Computed values

We ran MN12-L on an Al_Pt center in A15 V3Pt (25% Al substitution) and found that its D(E) averaged from about 0.4 eV below to about 0.4 eV above EF is 0.921 states/eV per atom.
When the Ru-Ni compound RuNi5 (Pmmn, orthorhombic) is calculated with DFT-HSE06, the D(E) averaged from about 0.4 eV below to about 0.4 eV above EF is 0.220 states/eV per atom, the spin polarization P close to the Fermi level is -20.74 % and the largest single-site spin moment (m_max) is 1.909 Bohr magnetons.
When Sc substituting for Ca in CaPt3Al2 (P6/mmm) (16.7% Sc) is calculated with DFT-HSE06, the D(E) averaged from about 0.4 eV below to about 0.4 eV above EF is 0.250 states/eV per atom.
We ran DFT-r2SCAN on an As_Nb center in bcc niobium metal (12.5% As substitution) and found that its D(E) averaged from about 0.4 eV below to about 0.4 eV above EF is 0.635 states/eV per atom.
When CoNi2Al3 (P4/mmm) is calculated with DFT-r2SCAN, the D(E) averaged from about 0.4 eV below to about 0.4 eV above EF is 0.422 states/eV per atom, the spin polarization P close to the Fermi level is 9.62 % and the largest single-site spin moment (m_max) is 0.674 Bohr magnetons.
We ran DFT-HSE06 on an Y_La center in La-Ir-Al compound LaIr2Al3 (P6/mmm, hexagonal) (1/6 substitution) and found that its D(E) averaged from about 0.4 eV below to about 0.4 eV above EF is 0.347 states/eV per atom.
We ran DFT-PBEsol on Ru substituting for Ta (6-fold site) in Ta4AlC3 (P63/mmc) (12.5% Ru) and found that its D(E) averaged from about 0.4 eV below to about 0.4 eV above EF is 0.361 states/eV per atom.
We ran DFT-HSE06 on a Si_Al center (site 5 of 5) in Ti-Ni-Al compound TiNiAl5 (R3m, rhombohedral) (1/20 substitution) and found that its D(E) averaged from about 0.4 eV below to about 0.4 eV above EF is 0.353 states/eV per atom.
We ran DFT-r2SCAN on Ag3Cu3Pt (Cmcm) (remark: doubtful) and found that its D(E) averaged from about 0.4 eV below to about 0.4 eV above EF is 0.283 states/eV per atom.
We ran DFT-HSE06 on As substituting for Bi (next to 8 Bi and 4 Ca) in CaLaBi6 (P4/mmm) (1 in 24) and found that its D(E) averaged from about 0.4 eV below to about 0.4 eV above EF is 0.465 states/eV per atom.
We ran DFT-PBEsol on a neutral Hf_Nb center in HfNbN2 (hafnium niobium nitride) (Pbcm, orthorhombic) (supercell size: 32 atoms) and found that its D(E) averaged from about 0.4 eV below to about 0.4 eV above EF is 0.315 states/eV per atom.
When Ba2IrGa (R3m) is calculated with DFT-PBEsol, the D(E) averaged from about 0.4 eV below to about 0.4 eV above EF is 0.928 states/eV per atom.
When a neutral Au_Pt center (next to 2 Au and 10 Pt) in Pt-Au compound Pt3Au (Pmmm, orthorhombic) (supercell size: 32 atoms) is calculated with r2SCAN+SOC, the D(E) averaged from about 0.4 eV below to about 0.4 eV above EF is 1.034 states/eV per atom.
We ran DFT-HSE06 on a Hf_Nb center in niobium monosulfide (NbS) (P-3m1, trigonal) (1/18 substitution) and found that its D(E) averaged from about 0.4 eV below to about 0.4 eV above EF is 0.482 states/eV per atom.
We ran r2SCAN+SOC on PtNi3Si2 (P4mm) and found that its D(E) averaged from about 0.4 eV below to about 0.4 eV above EF is 0.232 states/eV per atom.
We ran HISS on Ti substituting for Ta (next to 5 Ru and 3 Ta) in Ta2Ru (P-3m1) (1 in 24) and found that its D(E) averaged from about 0.4 eV below to about 0.4 eV above EF is 0.279 states/eV per atom.
When a neutral Pt vacancy (site 4 of 4) in Ta2Pt9Ag (P4/mmm) (24-atom cell) is calculated with SCAN+rVV10, the D(E) averaged from about 0.4 eV below to about 0.4 eV above EF is 0.402 states/eV per atom.
When Ga substituting for Pt in CrPtPd6 (P4/mmm) (1 in 4) is calculated with r2SCAN+SOC, the D(E) averaged from about 0.4 eV below to about 0.4 eV above EF is 1.196 states/eV per atom, the largest single-site spin moment (m_max) is 3.513 Bohr magnetons and the largest orbital moment magnitude on any atom is 0.077 Bohr magnetons.
When the Ag-Al compound Ag2Al (P4/nmm, tetragonal) is calculated with DFT-PBEsol (remark: doubtful), the D(E) averaged from about 0.4 eV below to about 0.4 eV above EF is 0.359 states/eV per atom.
We ran DFT-HSE06 on Ga substituting for Co in MnCo2Sn (Fm-3m) (25% Ga) and found that its D(E) averaged from about 0.4 eV below to about 0.4 eV above EF is 0.240 states/eV per atom, its spin polarization P close to the Fermi level is -9.43 %, its M_tot per cell is 12.36 Bohr magnetons and its largest single-site spin moment (m_max) is 4.040 Bohr magnetons.
When NbMoSe2Te2 (P-6m2, hexagonal) is calculated with rev-vdW-DF2, the D(E) averaged from about 0.4 eV below to about 0.4 eV above EF is 0.622 states/eV per atom.
When SnPt4Se10 (P-3m1) is calculated with HSE06+D3(BJ), the D(E) averaged from about 0.4 eV below to about 0.4 eV above EF is 0.087 states/eV per atom.
We ran DFT (LDA) on a neutral Al_Hf center (6-fold site) in Hf2Al2Si2C5 (R3m, rhombohedral) (supercell size: 44 atoms) and found that its D(E) averaged from about 0.4 eV below to about 0.4 eV above EF is 0.141 states/eV per atom.
When the Ta-Nb-W compound TaNbW2 (Fm-3m, cubic) is calculated with DFT-r2SCAN, the D(E) averaged from about 0.4 eV below to about 0.4 eV above EF is 0.750 states/eV per atom.